First-principles data

the (11-20) delafossite silver aluminum oxide surface (R-3m) (4.3 Å film) was studied in DFT (PBEsol), where its CBM depth below vacuum equals 3.72 eV.

Within DFT (PBEsol), the neutral Li interstitial in Al5P2As3 (R3m) (40-atom cell, from the pure elements) is found to have an E_form of 0.14 eV.